When Zr9ScO20 [P1, triclinic] is calculated with r2SCAN, the D_calc is 5.81 g/cc. When SnMgPb2Cl8 [P2/m, monoclinic] is calculated with r²SCAN+rVV10, the effective hole mass parallel to b is 0.67 mₑ, the effective hole mass 16° away from the [101] direction is 1.7 mₑ and the effective hole mass 18° away from the [10−1] direction is 4.3 mₑ. We ran r2SCAN on Pt5HfSi [P4/mmm, tetragonal] and found that its ε′(633 nm) is 16 and its ε2 at 633 nm is 38. We ran r2SCAN on Sr2AuGa4Al3 [P-4m2] and found that its mean imaginary dielectric constant ε₂ due to interband transitions at wavelengths of 800 to 2500 nm is 27. When RbCoOs2O8 [C2/m] is calculated with r²SCAN+U, the main component Vzz of the EFG tensor at Rb is -6.09 ×10²¹ V/m², the asymmetry parameter of the electric field gradient at Rb is 0.04, the modulus of the rubidium nuclear quadrupole coupling e²Qq/h is 19.6 MHz, the maximum rubidium nuclear quadrupole resonance (NQR) frequency is 9.83 MHz, the main component Vzz of the EFG tensor at Co is 9.39 ×10²¹ V/m² and the asymmetry parameter of the electric field gradient at Co is 0.44. When C12H8F3N3O [P-1, triclinic] is calculated with r²SCAN+rVV10 shifted to the HSE06 gap, the photon energy at which the direct absorption coefficient reaches 1 μm⁻¹ is 3.77 eV, the calculated onset energy in excess of the band gap Eg is 0.06 eV, the photon energy at which the direct absorption coefficient reaches 10 μm⁻¹ is 3.91 eV, the direct contribution to the absorption coefficient at 589 nm is 0.00 per μm and the ideal solar conversion efficiency of a 0.5 micron thick PV cell without phonon-assisted absorption is 0.3 %. When Nb2C [Pnma] is calculated with r2SCAN, the Nb 4d orbital occupancy per atom is 4.0, the EF-referenced center of mass of the occupied Nb 4d partial DOS is -2.55 eV, the C 2p orbital occupancy per atom is 3.2 and the EF-referenced center of mass of the occupied C 2p partial DOS is -4.18 eV. When Co2Fe6N [I4/mmm, tetragonal] is calculated with r2SCAN, the reflectance at a wavelength of 450 nm is 52 %, the reflectance at a wavelength of 550 nm is 53 %, the reflectance at a wavelength of 633 nm is 55 % and the reflectance at a wavelength of 650 nm is 55 %. We ran r²SCAN+U on Li3Mn2Cl7 [Cmc21] and found that its formation energy from the elements is -1.8 eV per atom. We ran r2SCAN on Zn3IrTi [P21/m, monoclinic] and found that its Ti 3d orbital occupancy per atom is 3.0, its EF-referenced center of mass of the occupied Ti 3d partial DOS is -2.26 eV, its Ir 5d orbital occupancy per atom is 8.2, its EF-referenced center of mass of the occupied Ir 5d partial DOS is -3.23 eV, its Zn 3d orbital occupancy per atom is 10 and its EF-referenced center of mass of the occupied Zn 3d partial DOS is -7.79 eV. When C11H8ClN3O [P-1] is calculated with r²SCAN+rVV10, the formation energy from the elements is -0.1 eV per atom. When AlCoY4 [F-43m, cubic] is calculated with r2SCAN, the DOS at the Fermi level is 0.58 per eV per atom.